Calculated properties

PBE0 gives trigonal Bi1 Cs1 F6 (P3m1) a theoretical band gap of 6.62 eV. DFT (r2SCAN) gives hexagonal Ni1 Sn1 Th1 (P6<sub>3</sub>mc) a magnetization M of 0.00 μB per atom.